Simulation summary

## V_O in amorphous In-Ga-Zn-O (In:Ga:Zn = 3:1:1 at. ratio), mean across samples
HSE06 (relaxed in HSE06) + transition-state theory with r²SCAN prefactors results
remark: a learned potential made the glass; not checked against measurements
defect diffusivity at 100 °C in charge state +2, as log10(D in cm²/s): -19.1
defect diffusivity at 200 °C in charge state +2, as log10(D in cm²/s): -15.3
defect diffusivity at 300 °C in charge state +2, as log10(D in cm²/s): -12.9
defect diffusivity at 400 °C in charge state +2, as log10(D in cm²/s): -11.2

## interstitial H in amorphous Ga-Zn oxide (Ga:Zn = 5:1), 174-atom sample no. 3
DD-PBE0 + transition-state theory with r²SCAN prefactors results
remark: a learned potential made the glass; the activation energy is too high, to judge by measurements
log10 D_eff [cm²/s] (T = 100 °C, EF = CBM, trapping at q = -1): -30.7
log10 D_eff [cm²/s] (T = 200 °C, EF = CBM, trapping at q = -1): -24.3
log10 D_eff [cm²/s] (T = 300 °C, EF = CBM, trapping at q = -1): -20.3
log10 D_eff [cm²/s] (T = 400 °C, EF = CBM, trapping at q = -1): -17.4

## oxygen vacancy in amorphous InGaZnO4 (cooling rate 3 K/ps), structure 4, 168 atoms per cell
HISS + transition-state theory with r²SCAN prefactors results
remark: a learned potential made the glass; not checked against measurements
log10 D_eff [cm²/s] (T = 300 °C, EF = CBM, trapping at q = 0): -19.2

## V_O in amorphous In-Ga-Zn-O (In:Ga:Zn = 3:2:1 at. ratio), structure 7, 174 atoms per cell
r²SCAN + transition-state theory results
remark: a learned potential made the glass; not checked against measurements
log10 D_eff [cm²/s] (T = 100 °C, EF = CBM, trapping at q = 0): -15.9
log10 D_eff [cm²/s] (T = 200 °C, EF = CBM, trapping at q = 0): -12.9
log10 D_eff [cm²/s] (T = 300 °C, EF = CBM, trapping at q = 0): -10.9
log10 D_eff [cm²/s] (T = 400 °C, EF = CBM, trapping at q = 0): -9.6

## V_O in amorphous In-Ga-Zn-O (In:Ga:Zn = 1:1:4 at. ratio), structure 6, 156 atoms per cell
HSE06 + transition-state theory with r²SCAN prefactors results
remark: a learned potential made the glass; not checked against measurements; corrected for the glass's own relaxation
log10 D_eff [cm²/s] (T = 100 °C, EF = CBM, trapping at q = 0): -24.9
log10 D_eff [cm²/s] (T = 200 °C, EF = CBM, trapping at q = 0): -20.0
log10 D_eff [cm²/s] (T = 300 °C, EF = CBM, trapping at q = 0): -16.8
log10 D_eff [cm²/s] (T = 400 °C, EF = CBM, trapping at q = 0): -14.5

## V_O in a-In-Ga-O (In:Ga = 3:1), structure 4, 180 atoms per cell
r²SCAN + transition-state theory results
remark: a learned potential made the glass; not checked against measurements; corrected for the glass's own relaxation; a lower path may be missing
defect diffusivity at 100 °C in charge state +2, as log10(D in cm²/s): -19.7
defect diffusivity at 200 °C in charge state +2, as log10(D in cm²/s): -15.8
defect diffusivity at 300 °C in charge state +2, as log10(D in cm²/s): -13.4
defect diffusivity at 400 °C in charge state +2, as log10(D in cm²/s): -11.7

## hydrogen interstitial (H_i) in a-In-Ga-Zn-O with In:Ga:Zn = 1:4:1, structure 4, 174 atoms per cell
HSE06 (relaxed in HSE06) + transition-state theory with r²SCAN prefactors results
remark: a learned potential made the glass; the activation energy is too high, to judge by measurements
defect diffusivity at 100 °C in charge state +1, as log10(D in cm²/s): -22.8
defect diffusivity at 200 °C in charge state +1, as log10(D in cm²/s): -18.4
defect diffusivity at 300 °C in charge state +1, as log10(D in cm²/s): -15.4
defect diffusivity at 400 °C in charge state +1, as log10(D in cm²/s): -13.4

## V_O in a-Ga-Zn-O (Ga:Zn = 1:5), structure 3, 150 atoms per cell
HISS + transition-state theory with r²SCAN prefactors results
remark: a learned potential made the glass; not checked against measurements
defect diffusivity at 100 °C in charge state +2, as log10(D in cm²/s): -24.7
defect diffusivity at 200 °C in charge state +2, as log10(D in cm²/s): -19.8
defect diffusivity at 300 °C in charge state +2, as log10(D in cm²/s): -16.7
defect diffusivity at 400 °C in charge state +2, as log10(D in cm²/s): -14.5

## V_O in a-In-Zn-O (In:Zn = 5:1), structure 2, 174 atoms per cell
HISS + transition-state theory with r²SCAN prefactors results
remark: a learned potential made the glass; not checked against measurements
defect diffusivity at 100 °C in charge state +2, as log10(D in cm²/s): -14.2
defect diffusivity at 200 °C in charge state +2, as log10(D in cm²/s): -11.7
defect diffusivity at 300 °C in charge state +2, as log10(D in cm²/s): -10.0
defect diffusivity at 400 °C in charge state +2, as log10(D in cm²/s): -8.9

## V_O in amorphous In-Ga-Zn-O (In:Ga:Zn = 4:1:1 at. ratio), structure 6, 174 atoms per cell
HSE06 + transition-state theory with r²SCAN prefactors results
remark: a learned potential made the glass; not checked against measurements
log10 D_eff [cm²/s] (T = 200 °C, EF = CBM, trapping at q = 0): -11.4
log10 D_eff [cm²/s] (T = 300 °C, EF = CBM, trapping at q = 0): -9.7
log10 D_eff [cm²/s] (T = 400 °C, EF = CBM, trapping at q = 0): -8.5

## V_O in a-In-Ga-O (In:Ga = 1:5), structure 5, 180 atoms per cell
HSE06 + transition-state theory with r²SCAN prefactors results
remark: a learned potential made the glass; not checked against measurements
log10 D_eff [cm²/s] (T = 100 °C, EF = CBM, trapping at q = 0): -26.3
log10 D_eff [cm²/s] (T = 200 °C, EF = CBM, trapping at q = 0): -20.7
log10 D_eff [cm²/s] (T = 300 °C, EF = CBM, trapping at q = 0): -17.1
log10 D_eff [cm²/s] (T = 400 °C, EF = CBM, trapping at q = 0): -14.6

## V_O in amorphous In-Ga-Zn-O (In:Ga:Zn = 2:3:1 at. ratio), structure 1, 174 atoms per cell
HSE06 (relaxed in HSE06) + transition-state theory with r²SCAN prefactors results
remark: a learned potential made the glass; not checked against measurements
defect diffusivity at 100 °C in charge state +2, as log10(D in cm²/s): -23.8
defect diffusivity at 200 °C in charge state +2, as log10(D in cm²/s): -18.9
defect diffusivity at 300 °C in charge state +2, as log10(D in cm²/s): -15.7
defect diffusivity at 400 °C in charge state +2, as log10(D in cm²/s): -13.6

## an O vacancy in amorphous In-Ga oxide (In:Ga = 2:1), 180-atom sample no. 8
HISS + transition-state theory with r²SCAN prefactors results
remark: a learned potential made the glass; not checked against measurements; the highest saddle's energy is only estimated
defect diffusivity at 100 °C in charge state +2, as log10(D in cm²/s): -21.7
defect diffusivity at 200 °C in charge state +2, as log10(D in cm²/s): -17.3
defect diffusivity at 300 °C in charge state +2, as log10(D in cm²/s): -14.4
defect diffusivity at 400 °C in charge state +2, as log10(D in cm²/s): -12.4

## H interstitial in amorphous In2O3, structure 6, 180 atoms per cell
HISS + transition-state theory with r²SCAN prefactors results
remark: a learned potential made the glass; the activation energy is too high, to judge by measurements; the highest saddle's energy is only estimated
defect diffusivity at 100 °C in charge state +1, as log10(D in cm²/s): -20.2
defect diffusivity at 200 °C in charge state +1, as log10(D in cm²/s): -16.1
defect diffusivity at 300 °C in charge state +1, as log10(D in cm²/s): -13.5
defect diffusivity at 400 °C in charge state +1, as log10(D in cm²/s): -11.6

## hydrogen interstitial (H_i) in amorphous In-Zn oxide with In:Zn = 1:1, structure 3, 162 atoms per cell
HSE06 (relaxed in HSE06) + transition-state theory with r²SCAN prefactors results
remark: a learned potential made the glass; the activation energy is too high, to judge by measurements
defect diffusivity at 100 °C in charge state +1, as log10(D in cm²/s): -15.2
defect diffusivity at 200 °C in charge state +1, as log10(D in cm²/s): -12.2
defect diffusivity at 300 °C in charge state +1, as log10(D in cm²/s): -10.3
defect diffusivity at 400 °C in charge state +1, as log10(D in cm²/s): -9.0

## interstitial H in amorphous In-Ga-Sn oxide (In:Ga:Sn = 4:1:1), 155-atom sample no. 1
HSE06 + transition-state theory with r²SCAN prefactors results
remark: a learned potential made the glass; the activation energy is too high, to judge by measurements
defect diffusivity at 100 °C in charge state +1, as log10(D in cm²/s): -19.5
defect diffusivity at 200 °C in charge state +1, as log10(D in cm²/s): -15.8
defect diffusivity at 300 °C in charge state +1, as log10(D in cm²/s): -13.4
defect diffusivity at 400 °C in charge state +1, as log10(D in cm²/s): -11.7

## interstitial H in amorphous In-Ga-Zn oxide (In:Ga:Zn = 2:1:3), 162-atom sample no. 2
DD-PBE0 + transition-state theory with r²SCAN prefactors results
remark: a learned potential made the glass; the activation energy is too high, to judge by measurements
defect diffusivity at 100 °C in charge state +1, as log10(D in cm²/s): -16.6
defect diffusivity at 200 °C in charge state +1, as log10(D in cm²/s): -13.3
defect diffusivity at 300 °C in charge state +1, as log10(D in cm²/s): -11.2
defect diffusivity at 400 °C in charge state +1, as log10(D in cm²/s): -9.7

## O-site vacancy in the amorphous phase of Ga2O3, structure 7, 180 atoms per cell
HISS + transition-state theory with r²SCAN prefactors results
remark: a learned potential made the glass; not checked against measurements; corrected for the glass's own relaxation
log10 D_eff [cm²/s] (T = 100 °C, EF = CBM, trapping at q = 0): -41.5
log10 D_eff [cm²/s] (T = 200 °C, EF = CBM, trapping at q = 0): -32.8
log10 D_eff [cm²/s] (T = 300 °C, EF = CBM, trapping at q = 0): -27.1
log10 D_eff [cm²/s] (T = 400 °C, EF = CBM, trapping at q = 0): -23.0

## interstitial H in amorphous In-Ga-Zn oxide (In:Ga:Zn = 10:1:1), 177-atom sample no. 7
HISS + transition-state theory with r²SCAN prefactors results
remark: a learned potential made the glass; the activation energy is too high, to judge by measurements
defect diffusivity at 100 °C in charge state +1, as log10(D in cm²/s): -21.3
defect diffusivity at 200 °C in charge state +1, as log10(D in cm²/s): -17.1
defect diffusivity at 300 °C in charge state +1, as log10(D in cm²/s): -14.2
defect diffusivity at 400 °C in charge state +1, as log10(D in cm²/s): -12.2

## an O vacancy in amorphous Ga-Zn oxide (Ga:Zn = 2:1), 168-atom sample no. 5
HSE06 + transition-state theory with r²SCAN prefactors results
remark: a learned potential made the glass; not checked against measurements; a lower path may be missing
defect diffusivity at 100 °C in charge state +2, as log10(D in cm²/s): -21.2
defect diffusivity at 200 °C in charge state +2, as log10(D in cm²/s): -17.3
defect diffusivity at 300 °C in charge state +2, as log10(D in cm²/s): -14.8
defect diffusivity at 400 °C in charge state +2, as log10(D in cm²/s): -13.1

## hydrogen interstitial (H_i) in a-In-Ga-Zn-O with In:Ga:Zn = 5:1:3, structure 6, 168 atoms per cell
DD-PBE0 + transition-state theory with r²SCAN prefactors results
remark: a learned potential made the glass; the activation energy is too high, to judge by measurements
defect diffusivity at 100 °C in charge state +1, as log10(D in cm²/s): -19.0
defect diffusivity at 200 °C in charge state +1, as log10(D in cm²/s): -15.2
defect diffusivity at 300 °C in charge state +1, as log10(D in cm²/s): -12.7
defect diffusivity at 400 °C in charge state +1, as log10(D in cm²/s): -10.9

## V_O in amorphous In-Ga-Zn-O (In:Ga:Zn = 1:3:2 at. ratio), structure 7, 168 atoms per cell
DD-PBE0 + transition-state theory with r²SCAN prefactors results
remark: a learned potential made the glass; not checked against measurements
defect diffusivity at 100 °C in charge state +2, as log10(D in cm²/s): -19.9
defect diffusivity at 200 °C in charge state +2, as log10(D in cm²/s): -15.9
defect diffusivity at 300 °C in charge state +2, as log10(D in cm²/s): -13.3
defect diffusivity at 400 °C in charge state +2, as log10(D in cm²/s): -11.5

## hydrogen interstitial (H_i) in amorphous Ga-Zn oxide with Ga:Zn = 1:2, structure 2, 156 atoms per cell
HSE06 + transition-state theory with r²SCAN prefactors results
remark: a learned potential made the glass; the activation energy is too high, to judge by measurements
defect diffusivity at 100 °C in charge state +1, as log10(D in cm²/s): -22.1
defect diffusivity at 200 °C in charge state +1, as log10(D in cm²/s): -17.8
defect diffusivity at 300 °C in charge state +1, as log10(D in cm²/s): -15.1
defect diffusivity at 400 °C in charge state +1, as log10(D in cm²/s): -13.2

## V_O in a-Ga-Zn-O (Ga:Zn = 1:1), structure 3, 162 atoms per cell
HISS + transition-state theory with r²SCAN prefactors results
remark: a learned potential made the glass; not checked against measurements
defect diffusivity at 100 °C in charge state +2, as log10(D in cm²/s): -23.3
defect diffusivity at 200 °C in charge state +2, as log10(D in cm²/s): -18.2
defect diffusivity at 300 °C in charge state +2, as log10(D in cm²/s): -14.9
defect diffusivity at 400 °C in charge state +2, as log10(D in cm²/s): -12.7

## V_O in a-In-Ga-O (In:Ga = 1:2), structure 6, 180 atoms per cell
HSE06 + transition-state theory with r²SCAN prefactors results
remark: a learned potential made the glass; not checked against measurements; corrected for the glass's own relaxation
log10 D_eff [cm²/s] (T = 100 °C, EF = CBM, trapping at q = 0): -22.2
log10 D_eff [cm²/s] (T = 200 °C, EF = CBM, trapping at q = 0): -17.6
log10 D_eff [cm²/s] (T = 300 °C, EF = CBM, trapping at q = 0): -14.7
log10 D_eff [cm²/s] (T = 400 °C, EF = CBM, trapping at q = 0): -12.6

## V_O in amorphous In-Ga-Zn-O (In:Ga:Zn = 1:1:2 at. ratio), structure 7, 162 atoms per cell
HSE06 (relaxed in HSE06) + transition-state theory with r²SCAN prefactors results
remark: a learned potential made the glass; not checked against measurements; corrected for the glass's own relaxation
defect diffusivity at 100 °C in charge state +2, as log10(D in cm²/s): -21.1
defect diffusivity at 200 °C in charge state +2, as log10(D in cm²/s): -16.8
defect diffusivity at 300 °C in charge state +2, as log10(D in cm²/s): -14.2
defect diffusivity at 400 °C in charge state +2, as log10(D in cm²/s): -12.4

## V_O in a-In-Zn-O (In:Zn = 1:5), structure 1, 150 atoms per cell
HISS + transition-state theory with r²SCAN prefactors results
remark: a learned potential made the glass; not checked against measurements; the highest saddle's energy is only estimated; corrected for the glass's own relaxation
defect diffusivity at 100 °C in charge state +2, as log10(D in cm²/s): -19.5
defect diffusivity at 200 °C in charge state +2, as log10(D in cm²/s): -15.7
defect diffusivity at 300 °C in charge state +2, as log10(D in cm²/s): -13.1
defect diffusivity at 400 °C in charge state +2, as log10(D in cm²/s): -11.2

## interstitial H in amorphous In-Ga-Zn oxide (In:Ga:Zn = 1:2:1), mean over samples
HSE06 + transition-state theory with r²SCAN prefactors results
remark: a learned potential made the glass; the activation energy is too high, to judge by measurements
defect diffusivity at 100 °C in charge state +1, as log10(D in cm²/s): -19.0
defect diffusivity at 200 °C in charge state +1, as log10(D in cm²/s): -15.3
defect diffusivity at 300 °C in charge state +1, as log10(D in cm²/s): -12.9
defect diffusivity at 400 °C in charge state +1, as log10(D in cm²/s): -11.2

## interstitial H in amorphous In-Ga-Zn oxide (In:Ga:Zn = 2:1:2), 161-atom sample no. 2
DD-PBE0 + transition-state theory with r²SCAN prefactors results
remark: a learned potential made the glass; the activation energy is too high, to judge by measurements
defect diffusivity at 100 °C in charge state +1, as log10(D in cm²/s): -21.5
defect diffusivity at 200 °C in charge state +1, as log10(D in cm²/s): -17.1
defect diffusivity at 300 °C in charge state +1, as log10(D in cm²/s): -14.3
defect diffusivity at 400 °C in charge state +1, as log10(D in cm²/s): -12.2

## V_O in a-In-Zn-O (In:Zn = 1:3), structure 2, 153 atoms per cell
HSE06 + transition-state theory with r²SCAN prefactors results
remark: a learned potential made the glass; not checked against measurements
defect diffusivity at 100 °C in charge state +2, as log10(D in cm²/s): -20.6
defect diffusivity at 200 °C in charge state +2, as log10(D in cm²/s): -16.3
defect diffusivity at 300 °C in charge state +2, as log10(D in cm²/s): -13.6
defect diffusivity at 400 °C in charge state +2, as log10(D in cm²/s): -11.6

## an O vacancy in amorphous In-Ga-Zn oxide (In:Ga:Zn = 3:1:2), 168-atom sample no. 7
HSE06 (relaxed in HSE06) + transition-state theory with r²SCAN prefactors results
remark: a learned potential made the glass; not checked against measurements
defect diffusivity at 100 °C in charge state +2, as log10(D in cm²/s): -23.6
defect diffusivity at 200 °C in charge state +2, as log10(D in cm²/s): -18.9
defect diffusivity at 300 °C in charge state +2, as log10(D in cm²/s): -15.8
defect diffusivity at 400 °C in charge state +2, as log10(D in cm²/s): -13.7